Task: estimate the PET-MAD-S 1.6 (machine-learned potential) result for ordered Sn0.5Ge0.5 [#164].
Answer: G_VRH 21.54 GPa, VRH-averaged elastic modulus E 56.13 GPa, elastic stiffness coefficient c11 72.48 GPa, elastic stiffness coefficient c12 32.66 GPa, elastic stiffness coefficient c13 30.15 GPa and elastic stiffness coefficient c33 99.27 GPa